First-principles data

hexagonal strontium monoxide [P63/mmc, No. 194] by HSE06 → calculated smallest direct band-gap energy Eg,dir 4.84 eV, calculated electronic band gap Eg with SOC included 4.69 eV; vs experiment: SrO (Fm-3m): band gap 6.0 eV; SrO (phase not stated): smallest direct gap 5.79 eV (2 K, at X)